monoclinic PbNa4Ge2S6 [No. 5] was studied in r²SCAN, where its formation energy per atom equals -1.00 eV/atom.
orthorhombic Ga5ZnBa2 [No. 63] was studied in r²SCAN, where its formation energy per atom equals -0.45 eV/atom.
Within r2SCAN+U, Cs2CaPuCl6 [Fm-3m] is found to have a formation energy per atom of -2.44 eV/atom.
Within r2SCAN+U, RbFeSi3O8 [P-1] is found to have a formation energy per atom of -2.77 eV/atom.
Y2Mg2In [R-3m] was studied in r²SCAN, where its formation energy per atom equals -0.27 eV/atom.
La8FeCu2 [C2/m] was studied in r²SCAN, where its formation energy per atom equals 0.05 eV/atom.
monoclinic Ni2CuK3F9 [No. 12] was studied in r2SCAN+U, where its formation energy per atom equals -2.57 eV/atom.
Within r²SCAN, monoclinic Ir7V3 [No. 12] is found to have a formation energy per atom of -0.52 eV/atom.
Within r²SCAN, LiScTl2 [P4/mmm] is found to have a formation energy per atom of -0.34 eV/atom.
C3H15Mo3N3S4 [P-1] was studied in r2SCAN+rVV10, where its formation energy per atom equals -0.39 eV/atom.
Within r²SCAN, La2FePd3As4 [P-4m2] is found to have a formation energy per atom of -0.91 eV/atom.
Within r²SCAN, ScMn10Si2 [Cmcm] is found to have a formation energy per atom of -0.20 eV/atom.
Bi2Cs3Br9 perovskite was studied in r2SCAN+rVV10, where its formation energy per atom equals -1.42 eV/atom.
Within r²SCAN, orthorhombic Y4GaCBi [No. 63] is found to have a formation energy per atom of -0.73 eV/atom.
monoclinic Cr(HSeO3)(SeO3)·2H2O [No. 7] was studied in r2SCAN+U+rVV10, where its formation energy per atom equals -1.22 eV/atom.
Within r²SCAN, monoclinic Ag6Cu [No. 12] is found to have a formation energy per atom of 0.05 eV/atom.